We ran r2SCAN+rVV10 on the band of the bend of CH bonded to two C and Hf (mixed with the C-C stretch of CH bonded to two C and Hf; the 3rd highest in wavenumber of 6 such; 2 modes per cell) at the reacting site before the step O-Hf(C5H5)(NMe2)(OH)* + H2O → O-Hf(C5H5)(OH)2* + HNMe2 (earlier: HfCp(NMe2)3 binds at O-H and loses NMe2 as HNMe2, then H2O replaces the grafted group's NMe2 with OH, releasing HNMe2) on (101) surface of α-cristobalite SiO2 with 4.9 Q³ silanols/nm² (cell covering 1.6 square nanometres) (remark: not checked against measurements) and found that its IR band intensity per simulation cell (electric field along the surface normal) is 0.3 km/mol. We ran rev-vdW-DF2 on the band of the antisymmetric Si-Cl stretch of Cl bonded to Si (2 modes per cell) at the reacting site after the step SiHCl3(g) → SiCl3* + H* (at the two atoms of one dimer (bare Si and bare Ge)) on adsorbate-free Si(001)-(2x1) (cell covering 2.4 square nanometres) (remark: not checked against measurements; the product may have lower forms) and found that its IR band intensity per simulation cell (electric field along the surface normal) is 44 km/mol.